Simulation summary

compound, case, theory, remark, result
otherwise hydrogen-covered silicon (110) face, "band of the antisymmetric B-H stretch of BH2 bonded to two Ge (one mode per cell) at the reacting site after the step B2H6(g) → BH3* + BH3(g) (at two bonded surface atoms (bare Ge and bare Ge)), in-plane cell area of 1.3 nm²", PBEsol, the product may have lower forms, bond length averaged over the stretching bonds 1.205 Å
bare α-Al2O3(0001) slab, "band of the Si-O stretch of O bonded to three Al and Si (mixed with the symmetric Al-O stretch of O bonded to three Al and Si; one mode per cell) at the reacting site after the step SiMe3Cl → SiMe3* + Cl*, in-plane cell area of 1.4 nm²", PBEsol, "other bonds also changed, which the equation doesn't show; the product may have lower forms", bond length averaged over the stretching bonds 1.744 Å
hydroxylated (101) face of α-cristobalite SiO2 with 4.9 OH nm⁻² present as single silanols, "band of the O-H stretch of weakly hydrogen-bonded OH bonded to Si (the higher in wavenumber of 2 such; one mode per cell) at the reacting site before the step O-SiMe3* + Sn(NMe2)4 → O-Sn(NMe2)3* + SiMe3(NMe2) (earlier: SiMe3(NMe2) binds at O-H and loses NMe2 as HNMe2), in-plane cell area of 1.6 nm²", PBEsol, -, bond length averaged over the stretching bonds 0.978 Å
bare Mo(110) surface, "band of the symmetric Mo-C stretch of CH3 bonded to three Mo (one mode per cell) at the reacting site after the step AlMe3 → AlMe2* + Me*, in-plane cell area of 1.1 nm²", r²SCAN+rVV10, the product may have lower forms, bond length averaged over the stretching bonds 2.345 Å; Cartesian spring constant between the bonded atoms along the internuclear axis 3.7 eV/Å²
β-Si3N4(0001) with surface densities of 6.0 nm⁻² for NH2 and 6.0 nm⁻² for NH, "band of the antisymmetric N-H stretch of NH2 bonded to Hf (the higher in wavenumber of 2 such; one mode per cell) at the reacting site after the step N-H* + N-Hf(NH2)3* → (N)2Hf(NH2)2* + NH3 (earlier: HfCl4 binds at N-H and loses Cl as HCl, then NH3 replaces the grafted group's Cl with NH2, releasing HCl (three times)), in-plane cell area of 1.5 nm²", PBEsol, the product may have lower forms, bond length averaged over the stretching bonds 1.021 Å
bare Pt(111) surface, "band of the antisymmetric Pt-O stretch of O bonded to three Pt (2 modes per cell) at the reacting site after the step MoO2Cl2 → MoOCl2* + O*, in-plane cell area of 1.1 nm²", rev-vdW-DF2, the product may have lower forms, bond length averaged over the stretching bonds 2.051 Å
bare Ru(0001), "band of the Ti-Cl stretch of Cl bonded to Ti (one mode per cell) at the reacting site before the step TiCl3* → TiCl2* + Cl* (earlier: TiCl4 dissociates at its bond to Cl), 1.0 nm² cell", rev-vdW-DF2, -, bond length averaged over the stretching bonds 2.213 Å
hydroxylated m-ZrO2(001) (7.5 μ-OH per nm²), "band of the O-H stretch of OH bonded to Hf and two Zr (one mode per cell) at the reacting site after the step O-H* + HfCl4 → O-HfCl3* + HCl, in-plane cell area of 1.1 nm²", rev-vdW-DF2, the product may have lower forms, bond length averaged over the stretching bonds 0.976 Å
hydroxylated monoclinic HfO2(-111) with terminal and bridging OH densities of 2.3 and 2.3 nm⁻² respectively, "band of the antisymmetric Si-Cl stretch of Cl bonded to Hf and Si (mixed with the antisymmetric Hf-O stretch of O bonded to three Hf and Si; antisymmetric Hf-O stretch of OH bonded to two Hf; one mode per cell) at the reacting site after the step O-H* + SiCl4 → O-SiCl3* + HCl, in-plane cell area of 1.3 nm²", r²SCAN+rVV10, the product may have lower forms, bond length averaged over the stretching bonds 2.177 Å; Cartesian spring constant between the bonded atoms along the internuclear axis 6.0 eV/Å²
(2×1)-reconstructed Ge(100) surface with each dimer capped by one OH and one H and all OH on the same side of the row, "band of the Hf-N stretch of N bonded to two C and Hf (mixed with the rock of CH3 bonded to C; the highest in wavenumber of 3 such; one mode per cell) at the reacting site after the step O-H* + Hf(NEtMe)4 → O-Hf(NEtMe)3* + HNEtMe, in-plane cell area of 1.3 nm²", r²SCAN+rVV10, the product may have lower forms, bond length averaged over the stretching bonds 2.013 Å; Cartesian spring constant between the bonded atoms along the internuclear axis 19.8 eV/Å²; contrib. of named motion to band 35 %
"Si0.5Ge0.5(100) with OH at each dimer's Si site and H at its Ge site, arranged on alternate sides of the dimer row", "band of the symmetric Hf-N stretch of N bonded to two C and Hf (mixed with the rock of CH3 bonded to N; symmetric N-C stretch of CH3 bonded to N; one mode per cell) at the reacting site after the step O-H* + Hf(NMe2)4 → O-Hf(NMe2)3* + HNMe2, in-plane cell area of 1.2 nm²", rev-vdW-DF2, one random arrangement of the alloy; the product may have lower forms, bond length averaged over the stretching bonds 2.027 Å
bare Rh(111) surface, "band of the symmetric Rh-N stretch of N bonded to two C and two Rh (mixed with the motion of the slab's own bonds; one mode per cell) at the reacting site after the step SiMe3(NMe2) → SiMe3* + NMe2*, in-plane cell area of 1.0 nm²", rev-vdW-DF2, the product may have lower forms, bond length averaged over the stretching bonds 2.099 Å